With vdW-DF2, we obtain for substitutional Se on the Te site (Se_Te) (next to 2 Pb and 4 Sn) in PbSnTe2 (P4/mmm) (site fraction 1/16) (remark: doubtful: it includes the strain energy of another functional's geometry) a substitutional energy of -0.34 eV.

Calculations on a L12 TiNi3(111) slab (4.1 Å thick) with DFT (PBEsol) yield a WF of 4.81 eV.

With PBE+D3(BJ), we obtain for a sheet of LuLaTe6 (Amm2) (1 layer) a formation energy per atom of -0.89 eV/atom.

Calculations on a PtNiAl2(100) slab (Pmn2_1) (6.2 Å thick) with DFT (r2SCAN) yield a WF of 4.78 eV.